Simulation summary

A Ga atom (bonded to 5 O; 3.36 Å from the defect) at interstitial H (charge -1; as a hydroxyl; nearest metals Ga at 2.5 Å, Ga at 2.5 Å, Ga at 2.8 Å, Ga at 2.9 Å and Ga at 3.1 Å) in amorphous Ga2O3 was studied in LAK on r2SCAN geometries (remark: such values missed their lab check; a learned potential made the glass; metals trap two of the electrons), where its quadrupole coupling C_Q of ⁷¹Ga equals 15.9 MHz.

The reaction Zn-O + H2 → Zn-H + H-O of one molecule with one Zn-O bond in amorphous InGaZnO4 (at one 1.99 Å bond picked for a low product, with the attacked Zn bonded to 4 O, and the leaving O to 1 Ga, 1 Zn and 1 In at angles of 100° and 116° to the bond) was studied in r2SCAN+rVV10 (remark: this method missed its lab check on reaction energies; a learned potential made the glass; other bonds change too; the search is unsure in glasses with a metal; reducing the cations instead may be far more favourable; includes a lasting rearrangement of the glass), where its reaction energy (from the free gas and the empty glass, negative if favourable) equals -0.34 eV.

Within GGA-PBEsol, cubic Ni3Al (trinickel aluminide) (Pm-3m) (L1_2 phase, under uniaxial tensile stress along [111]) is found to have a distance between the Ni-Ni neighbours that the load stretches most (at 0% tensile strain) of 2.490 Å, a distance between the Ni-Ni neighbours that the load stretches most (at 1% tensile strain) of 2.505 Å, a distance between the Ni-Ni neighbours that the load stretches most (at 2.5% tensile strain) of 2.528 Å, a distance between the Ni-Ni neighbours that the load stretches most (at 5% tensile strain) of 2.567 Å, a distance between the Ni-Ni neighbours that the load stretches most (at 7.5% tensile strain) of 2.607 Å and a distance between the Ni-Ni neighbours that the load stretches most (at 10% tensile strain) of 2.647 Å.

The reaction Ca-O + H2 → Ca-H + H-O of one molecule with one Ca-O bond in a-CaMgSi2O6 (at one 2.31 Å bond chosen for a low-lying TS, where the attacked Ca has 6 O neighbors and the leaving O has 1 Si and 2 Ca, at 108° and 132° to the bond) was studied in r2SCAN+rVV10 (remark: a learned potential made the glass; other bonds change too; the attacked bond doesn't fully break), where its zero-point correction to the transition-state energy (relative to the free gas and the empty glass) equals 0.16 eV and its zero-point correction to the reaction energy (from the free gas and the empty glass) equals 0.17 eV.